Calculated properties

Task: estimate the SG4 result for a neutral missing vanadium atom in VTiHf3N5 in R3m (40-atom cell, from the pure elements) (remark: doubtful: it includes the strain energy of another functional's geometry).
Answer: formation energy 1.9 eV

Q: What does r²SCAN+SOC give for a neutral Se-on-As antisite defect in Y4AsPSe2 in P2/m (32-atom cell, from the pure elements) (remark: doubtful: it includes the strain energy of another functional's geometry)?
A: The formation energy is -0.3 eV.